Ta randomly substituted for Rh in rhodium metal (Rh) (space group Fm3̄m, No. 225) (c = 2.9/100 per lattice site) was studied in r²SCAN on PBEsol geometries, where its rough share of the projected density of states at the Fermi level (on Rh) equals 99 % and its rough share of the projected density of states at the Fermi level (on Ta) equals 1 %.